Calculated properties

[GW (G0W0 from PBE)] WZ GaAs, -0.75% [0001] uniaxial strain: calculated smallest valence-to-conduction band gap at the same k-point = 1.155 eV; vs lab value: unstrained GaAs (F-43m): band gap = 1.43 eV (bulk)